Calculated properties

Task: estimate the r2SCAN result for Al(P)^{0} in Al2PAs in P-4m2 (32-atom cell, from the pure elements) (remark: doubtful: it includes the strain energy of another functional's geometry).
Answer: E_f 4.41 eV

Q: What does revPBE give for V(Ge)^{0} (next to 2 S and 1 Se) in a sheet of Ge2SSe (32-atom cell, from the pure elements) (remark: doubtful: it includes the strain energy of another functional's geometry)?
A: The E_f is 0.30 eV.

Task: estimate the r2SCAN+D3(BJ) result for Se(Te)^{0} (5-fold site) in Y4SeSTe4 in Imm2 (30-atom cell, from the pure elements) (remark: doubtful: it includes the strain energy of another functional's geometry).
Answer: E_f -0.46 eV

Task: estimate the PBEsol result for V(O)^{0} (next to 2 Sb and 1 Zn) in ZnSb2O4 in P42/mbc (28-atom cell, from the pure elements).
Answer: E_f 3.52 eV

Q: What does PBE+D3(BJ) give for a neutral H interstitial in GaAlP2 in P3m1 (36-atom cell, from the pure elements) (remark: doubtful: it includes the strain energy of another functional's geometry)?
A: The E_f is 2.01 eV.

Q: What does PBEsol give for a neutral Pd-on-Bi antisite in BiPd in P63/mmc (32-atom cell, Pd-rich)?
A: The E_f is 0.82 eV.

Task: estimate the PBE result for a neutral Ge-on-Zn antisite (site 1 of 2) in Zn2SnGeO6 in R3 (40-atom cell, from the pure elements).
Answer: E_f 1.91 eV

Q: What does PET-OMat-S (machine-learned potential) give for H(i)^{0} in In2Ga2PAs3 in R3m (32-atom cell, from the pure elements)?
A: The E_f is 0.95 eV.

Q: What does PET-OMat-S (machine-learned potential) give for v(V)^{0} in MoVSeTe3 in P3m1 (24-atom cell, from the pure elements) (remark: doubtful: it includes the strain energy of another functional's geometry)?
A: The E_f is 1.92 eV.

Task: estimate the r2SCAN result for Al(Sc)^{0} (site 2 of 2) in Sc2InAlN4 in P2/m (32-atom cell, from the pure elements) (remark: doubtful).
Answer: E_f 1.62 eV

Task: estimate the PBEsol result for V(Te)^{0} (next to 3 Pb and 3 Sn) in PbCdSnTe3 in P3m1 (24-atom cell, from the pure elements) (remark: doubtful).
Answer: E_f 1.83 eV

Task: estimate the PBE result for V(N)^{0} (site 2 of 2) in phenacite-type Ge3N4 (28-atom cell, N-rich) (remark: doubtful: it includes the strain energy of another functional's geometry).
Answer: E_f 2.09 eV